First-principles data

orthorhombic potassium calcium trifluoride (Pnma, #62) by r2SCAN+rVV10 -> atomic volume 16.3 Å^3/atom